Simulation summary

RPBE run on tungsten silicide, slab model of the (001) surface, thickness of about 12 Å, with substitution of the outermost Si by Ge finished: D(E) averaged from about 0.2 eV below to about 0.2 eV above EF = 0.604 states/eV per atom
PET-MAD-S 1.6 (machine-learned potential) run on Cd4Hg2SeSTe4 (C2) finished: V/N = 32.6 A^3/atom
hybrid DFT (HSE06) run on NaLi2S3 (Amm2) (remark: doubtful: it includes the strain energy of another functional's geometry) finished: ΔE_mix vs. P-62m NaS and P-62m LiS = 37.72 meV per atom
DFT (PBEsol) run on zirconium oxide (P42/nmc), N replacing O (N_O), 1 of 16 replaced finished: net spin magnetisation per cell = 0.999 Bohr magnetons, largest single-site spin moment (m_max) = 0.426 Bohr magnetons
DFT (PBEsol) run on Al5 Bi1 Sb4 (I-4m2), Te replacing Bi (Te_Bi), 1 of 5 replaced (remark: doubtful: it includes the strain energy of another functional's geometry) finished: substitution energy E_sub = -0.04 eV
PBE+U run on ordered ZnTe0.25Se0.75 (P-43m) finished: V/N = 25.2 A^3/atom
DFT (PBE) run on Al1 As2 In2 P1 (010) surface (Cm), thickness t = 8.3 Å finished: conduction band minimum below the vacuum level = 3.86 eV
DFT (PBE) run on As1 N1 Nb2 (Pc) finished: D(E) averaged from about 0.4 eV below to about 0.4 eV above EF = 0.371 states/eV per atom, ΔE_mix vs. I41md NbN and I41md NbAs = 375.8 meV per atom
DFT (PBEsol) run on ordered NiGe0.5Si0.5 (010) surface (P21/m), thickness t = 3.4 Å finished: WF = 4.52 eV
DFT (PBEsol) run on InGa5N6 (Cm) finished: unit-cell edge length a = 16.90 Å, unit cell dimension b = 3.233 Å, lattice constant c = 5.272 Å, crystallographic density Dx = 6.314 g/cm^3, mean NN distance = 1.956 Å, cell angle beta (conventional cell) = 90.10 deg
DFT (r2SCAN) run on zinc indium telluride (I-4) finished: unit-cell edge length a = 6.202 Å, lattice constant c = 12.49 Å, crystallographic density Dx = 5.566 g/cm^3, mean NN distance = 2.712 Å, average distance from In to its 4 nearest neighbors = 2.819 Å [experiment: a = 6.12 Å (x-ray diffraction), density = 5.83 g/cm³ (defect chalcopyrite)]
DFT (PBE) run on Ca1 Co2 P2 (100) surface (I4/mmm), thickness t = 5.8 Å finished: mean NN distance = 2.307 Å, z_max − z_min of the slab's atomic positions = 4.519 Å, min. internuclear distance = 2.099 Å
DFT (LDA) run on LaNi2P2 (I4/mmm), (100) surface, 4.0 Å film finished: D(E) averaged from about 0.2 eV below to about 0.2 eV above EF = 0.581 states/eV per atom
PET-OMat-S (machine-learned potential) run on Ag1 Al2 Ni1 (C2/m) finished: bulk modulus K = 107 GPa
DFT (PBEsol) run on sodium tetrafluoroaurate(III) (I4/mcm), neutral F vacancy (V_F), periodic cell with 24 atoms finished: calculated max. energy gap near EF = 1.620 eV, calculated gap between the highest occupied and lowest unoccupied levels = 0.784 eV
SCAN run on Bi1 Sb1 Se2 Te1 (R3m), freestanding sheet, 3 monolayers finished: conduction band minimum below the vacuum level = 4.87 eV
DFT (PBE) run on Al4 Cu1 Ir1 (R-3m), Pt replacing Ir (Pt_Ir), 1 of 4 replaced finished: substitution energy E_sub = -0.51 eV
DFT (PBEsol) run on C1 Si5 (I-4m2), neutral Cu interstitial (Cu_i), periodic cell with 30 atoms finished: largest atomic shift in the host crystal = 1.766 Å
WC run on hexagonal close-packed elemental ruthenium (0001) surface, thickness t = 4.2 Å finished: WF = 5.34 eV [experiment: work function = 5.52 eV (single crystal, (0001) face, photoemission)]
PBEsol+U run on ordered Hf0.25Ti0.75O2 (C222) finished: calculated band-gap energy = 2.71 eV
hybrid DFT (HSE06) run on O1 S2 W1 (P4/mmm) finished: calculated band-gap energy = 0.00 eV
SevenNet-0 (machine-learned potential) run on Cu1 K1 Na4 Sb2 (R-3m) finished: ΔE_mix vs. R-3m K5CuSb2 and R-3m Na5CuSb2 = -13.15 meV per atom
DFT (PBEsol) run on ordered Sc0.5In0.5N (100) surface (C2/m), thickness t = 9.7 Å finished: surface energy σ = 2.14 J m-2
DFT (PBE) run on ordered Hf0.5Ti0.5O2 (C2/m) finished: calculated lowest direct band-gap energy E_dir = 2.990 eV
rev-vdW-DF2 run on ordered GeS0.5Se0.5 (Pmn21) finished: unit-cell edge length a = 3.787 Å, unit cell dimension b = 10.81 Å, lattice constant c = 4.355 Å
DFT (PBE) run on Ge1 Ni1 Ru1 Si1 (001) surface (P21/m), thickness t = 19.4 Å finished: calculated band-gap energy = 0.00 eV
HSE06@PBE run on magnesium difluoride (P3121), O replacing F (O_F), doped with 5.56% oxygen finished: calculated gap between the highest occupied and lowest unoccupied levels = 3.874 eV, net spin magnetisation per cell = 1 Bohr magnetons, largest single-site spin moment (m_max) = 0.520 Bohr magnetons
DFT (PBEsol) run on ordered Mg0.5Cd0.25Zn0.25O (Pmm2) finished: formation energy from the elements = -1.93 eV/atom
revPBE+D3(BJ) run on ordered InP0.5Sb0.5, slab model of the (11-20) surface, ~9 Å thick ({110} of the parent cubic lattice), outermost Sb replaced by As finished: IP = 4.90 eV
r²SCAN+D3(BJ) run on ordered In0.5Ga0.5Te (P63mc), freestanding sheet, 1-layer-thick film finished: mean NN distance = 2.684 Å, vertical height h between the lowest and highest atoms = 5.269 Å, unit-cell edge length a = 4.184 Å
DFT (PBEsol) run on C1 Si7 (P-4m2), B replacing C (B_C), 1 of 4 replaced finished: D(E) averaged from about 0.4 eV below to about 0.4 eV above EF = 0.131 states/eV per atom
DFT (PBE) run on C1 Ge1 Si2 (11-20) surface (R3m), thickness t = 6.9 Å finished: surface energy σ = 0.53 J m-2